DFT results

At the PBEsol level, Sc3Au (space group Cmcm) shows a bulk modulus K of 73 GPa.
At the r2SCAN level, Ir4SrGe2 (space group #136) shows a bulk modulus K of 188 GPa.
According to PBEsol, Tl4AuDy5 (space group #123) has a bulk modulus K of 69 GPa.
At the r2SCAN level, Sc4YLa3O12 (space group #6) shows a bulk modulus K of 170 GPa.
According to r2SCAN, W2CaB6 (space group #71) has a bulk modulus K of 237 GPa.
According to PBEsol, BaSrNbSiO6 (space group F-43m) has a bulk modulus K of 196 GPa.
According to r2SCAN, Mn4Zr3Si4 (space group #71) has a bulk modulus K of 124 GPa.
According to r2SCAN, ZnFe4 (space group #87) has a bulk modulus K of 150 GPa.
According to r2SCAN, Ta6S (space group #2) has a bulk modulus K of 206 GPa.
According to r2SCAN, Sc3Ga3Al (space group C2/m) has a bulk modulus K of 87 GPa.
According to r2SCAN, PbGe2O6 (space group #136) has a bulk modulus K of 205 GPa.
At the r²SCAN+rVV10 level, Sc5Si2Te (space group #63) shows a bulk modulus K of 88 GPa.
At the r²SCAN+rVV10 level, BaSr2MgSi2O8 (space group P-3m1) shows a bulk modulus K of 114 GPa.
According to r2SCAN, Na2HgGeO4 (space group I-4) has a bulk modulus K of 70 GPa.
According to r2SCAN, Pd3Mn2 (space group #139) has a bulk modulus K of 147 GPa.
According to r2SCAN, Ga2RaO4 (space group #173) has a bulk modulus K of 81 GPa.
According to r2SCAN, Lu2Co2Zn (space group Cmmm) has a bulk modulus K of 81 GPa.
At the r2SCAN level, InZr4C2 (space group #63) shows a bulk modulus K of 151 GPa.
According to r²SCAN+rVV10, Cs3SbS3 (space group #198) has a bulk modulus K of 15 GPa.
According to r2SCAN, NaInNbP3O12 (space group #148) has a bulk modulus K of 72 GPa.
At the r2SCAN level, FeMn2Ge3 (space group #65) shows a bulk modulus K of 128 GPa.
According to PBEsol, GaLa5Te4 (space group #87) has a bulk modulus K of 59 GPa.
According to r2SCAN, Zn4ScLa (space group #191) has a bulk modulus K of 74 GPa.
When MgCd3 (P63/mmc) is measured, the bulk modulus is 40.1 GPa (Voigt average from measured stiffnesses). At the r2SCAN level, D019 Mg0.25Cd0.75 shows a bulk modulus K of 54 GPa.